Computed values

1. HgZn2SSe2 (space group Imm2), (010) surface, 6.1 Å film: GGA-PBEsol surface formation energy 0.4 J/m²
2. MoBiO4 (space group Pnc2), (010) surface, 5.4 Å film: r²SCAN surface formation energy 0.5 J/m²
3. CdHg2S2Se (space group Cmc21), (010) surface, 10.9 Å film: SG4 (remark: doubtful: it includes the strain energy of another functional's geometry) surface formation energy 0.2 J/m²
4. (010) SrAgVTe3 surface (space group P2_1/m), film 4.2 angstroms in thickness: HSE (remark: doubtful: it includes the strain energy of another functional's geometry) surface formation energy 0.3 J/m²
5. (100) HfTiZnGa surface (space group I-4m2), film 8.2 angstroms in thickness: HSE (remark: doubtful: it includes the strain energy of another functional's geometry) surface formation energy 1.8 J/m²
6. (11-20) MgGeSb2 surface (space group P3m1), film 6.6 angstroms in thickness: r²SCAN surface formation energy 0.3 J/m²
7. Ti2Pd2AlSb (space group I-42d), (110) surface, 8.5 Å film: GGA-PBEsol surface formation energy 1.8 J/m²
8. (111) Rb2ReCl6 surface (space group Fm-3m), film 5.7 angstroms in thickness: r²SCAN (remark: not the ground state) surface formation energy 0.1 J/m²
9. Sc3Pt2Ga3 (space group P-62m), (10-10) surface, 12.2 Å film: optB88-vdW (remark: doubtful: it includes the strain energy of another functional's geometry) surface formation energy 1.6 J/m²
10. (100) SrLa7 surface (space group Immm), film 9.2 angstroms in thickness: GGA-PBEsol surface formation energy 0.8 J/m²
11. (10-10) IrNi surface (space group R-3m), film 6.1 angstroms in thickness: r2SCAN+rVV10 (remark: doubtful: it includes the strain energy of another functional's geometry) surface formation energy 3.1 J/m²
12. (110) Rb2KRhF6 surface (space group Fm-3m), film 12.6 angstroms in thickness: r2SCAN+D3(BJ) surface formation energy 0.5 J/m²
13. (11-20) Ru2PtNi surface (space group R3m), film 6.7 angstroms in thickness: GGA-PBEsol surface formation energy 2.8 J/m²
14. (110) double perovskite Ba2YOsO6 surface, film 5.9 angstroms in thickness: HSE (remark: not the ground state; doubtful: it includes the strain energy of another functional's geometry) surface formation energy 1.4 J/m²
15. (100) LaCo2SiP surface (space group I4mm), film 3.9 angstroms in thickness: MACE-MPA-0 (machine-learned potential) surface formation energy 1.5 J/m²
16. (001) MnP-type RhSb surface, film 12.6 angstroms in thickness: HSEsol (remark: doubtful: it includes the strain energy of another functional's geometry) surface formation energy 1.3 J/m²
17. PbPo (space group Fm-3m), (001) surface, 16.4 Å film: LAK (remark: doubtful: it includes the strain energy of another functional's geometry) surface formation energy 0.2 J/m²
18. (100) Ti4CrGa3 surface (space group I4/mmm), film 4.3 angstroms in thickness: HSE (remark: doubtful: it includes the strain energy of another functional's geometry) surface formation energy 1.9 J/m²
19. Sr3NBi (space group P63/mmc), (11-20) surface, 10.9 Å film: PBEsol+D3(BJ) (remark: doubtful: it includes the strain energy of another functional's geometry) surface formation energy 1.1 J/m²
20. (10-10) Ca2Mg3Ag surface (space group P6_3/mmc), film 5.3 angstroms in thickness: PET-OMat-S (machine-learned potential) surface formation energy 0.6 J/m²
21. (110) TaNbCrRu surface (space group P4mm), film 6.6 angstroms in thickness: r²SCAN surface formation energy 2.7 J/m²
22. (11-20) AcCuF6 surface (space group R-3m), film 10.7 angstroms in thickness: r²SCAN surface formation energy 0.5 J/m²
23. Pb2CdS2Se (space group P1), (010) surface, 4.2 Å film: GGA-PBEsol surface formation energy 0.2 J/m²
24. Ti5MnRh4 (space group P4/mmm), (101) surface, 5.8 Å film: MACE-MPA-0 (machine-learned potential) surface formation energy 2.3 J/m²